When a Mg substitutional on Ti (Mg(Ti)) in tetragonal AlTiN2 (space group I41/amd, no. 141) (chemically ordered alloy) is calculated with r2SCAN (remark: not checked against measurements), the Mg impurity formation energy, referenced to bulk Mg and bulk Ti is 0.85 eV.
When the gas-phase protolysis ScCp2Cl + HCl → ScCpCl2 + CpH is calculated with PW6B95-D3(BJ)//ωB97X-D3(BJ) (remark: the same calculation in ωB97M-V missed its lab check on transition metals' reaction enthalpies), the ΔH of reaction at 298 K is 7.1 kJ mol⁻¹.
We ran r2SCAN+rVV10 on rev-vdW-DF2 geometries on an ordered monolayer of C6H6O (R-OH → RO* + H*, R = phenyl, H* on a surface anion) on pristine anatase TiO2(101) (5.17 molecules per square nanometre, with 2 in the computational cell) (remark: not checked against measurements) and found that its per-molecule reaction energy ΔE_r (from the uncoated surface and gaseous reactant, ΔE_r < 0 favorable) is -1.22 eV.
We ran r2SCAN on F diffusion along the Σ3 (112)[1-10] symmetric tilt grain boundary in fcc Al (remark: this method missed its lab check) and found that its relative energy of substitutional F, referenced to the most stable F state there is 0.00 eV, its excess energy of the F_Al–V_Al defect complex over the most favorable F state there is 0.22 eV and its E(F_i) − E(most stable F state there) is 0.04 eV.
When an O atom (bonded to 1 In and 3 Zn; 2.74 Å from the defect) at interstitial H (charge -1; as H on metal; nearest metals Zn at 1.6 Å, Zn at 1.9 Å, In at 2.2 Å, Zn at 3.0 Å and In at 3.4 Å) in indium zinc oxide (amorphous, 1 In per 2 Zn) is calculated with LAK on r2SCAN geometries (remark: such values missed their lab check; a learned potential made the glass; usually not the lowest form at this charge), the C_Q (e²qQ/h) of ¹⁷O is 3.14 MHz.
When a C atom (in C14H18Ru; bonded to 3 C and Ru) of reacted Ru(EtCp)2 (rearranged) on clean Ru(0001) (adsorption density 0.99 nm⁻²) is calculated with r2SCAN ΔSCF on r2SCAN+rVV10 geometries (remark: not checked against measurements; other products may be lower; a charge-transfer final state, so the main line may lie higher), the core-level C 1s binding-energy shift (relative to C bonded to 3 C and Ru in gaseous Ru(EtCp)2, after adding the adsorbate-free surface's work function) is -0.24 eV and the final-state (screening) part of the C 1s shift (relative to C bonded to 3 C and Ru in gaseous Ru(EtCp)2, after adding the adsorbate-free surface's work function) is -2.00 eV.
When the (100) surface of AlP (space group F-43m) (19.2 Å slab, with a stepped cut in a cell of 5.47 × 5.47 Å, for the P atom 0.05 Å below the outermost atom) is calculated with r2SCAN (remark: may depend on the slab's thickness), the Bader charge is -1.95 e and the shortest P-Al interatomic distance is 2.186 Å.
When EtCOOH adsorbed on bare monoclinic HfO2(-111) (molecularly adsorbed at 0.76 per nm²) is calculated with r2SCAN+rVV10 (remark: at best metastable, as a reacted form is lower in r2SCAN+rVV10; a bond of the surface opens), the adsorption energy, defined as E(adsorbate/surface) − E(surface) − E(free adsorbate) is -2.06 eV.
We ran LAK on r2SCAN geometries on an In atom (bonded to 6 O; 3.75 Å from the defect) at an O vacancy with one H 3.4 Å away (charge -1; as H on metal; the missing O was bonded to 3 In and 1 Zn; the metals nearest to the vacant site are Ga at 1.6 Å, In at 1.7 Å, In at 2.4 Å, Zn at 3.0 Å and In at 3.6 Å) in amorphous In-Ga-Zn oxide (In:Ga:Zn = 2:1:1) (remark: such values missed their lab check, which had only other elements; a learned potential made the glass; metals trap two of the electrons, and in HSE06 such forms are almost never as stable as charge +1; the sign means little, as η is near 1) and found that its ¹¹⁵In NMR quadrupolar coupling parameter C_Q is 140 MHz.
We ran ωB97M-V/SMD//B3LYP-D4 on the combined attack of H3PO4 and H3O⁺ on a Si(OSiH3)3-OH cluster representing SiO2 with Si–O bond rupture in aqueous medium (3 more waters included explicitly, 1 mol dm⁻³ etchant with its components already associated, proceeds associatively) (remark: this method missed its lab check; in ωB97M-V/SMD it lies below a neighboring minimum, so is no barrier from that side) and found that its Gibbs free energy of TS2 (Si–O bond cleavage) relative to the separated reactants at 25 °C is 59.3 kJ mol⁻¹.
When an O atom (bonded to 1 H at 1.38 Å and 1 Si at 1.55 Å with an angle of 134°; 0.0 Å from the defect's centre; 1.5 Å into the amorphous SiO2 from the interface) at an O dangling bond (backed by one Si) (charge -1; 1.5 Å into the amorphous SiO2 from the interface) in a stack of amorphous SiO2 on monolayer MoS2 is calculated with PBEsol ΔSCF on HSE06+D3(BJ) geometries (remark: atoms' shifts narrowly missed their lab check; one small model of the interface), the defect-induced shift in the O 1s binding energy of the same atom is -4.46 eV, the ΔE_B^initial(O 1s) vs. the same atom without the defect is -3.69 eV and the core-hole screening contribution to the O 1s shift with respect to the same atom in the absence of the defect is -0.77 eV.
We ran RPBE on r2SCAN geometries on Bi on Nb's site in amorphous NbN (mean over sites) (remark: not checked against measurements; a learned potential made the glass; some hops differ from the host atom's; sites were chosen for an easy hop of the host's atom) and found that its vacancy binding energy, E_b, with a neighbouring Nb vacancy (positive if attractive) is 0.44 eV and its ΔE_a vs Nb self-diffusion, vacancy hop (barrier difference − binding) is -1.49 eV.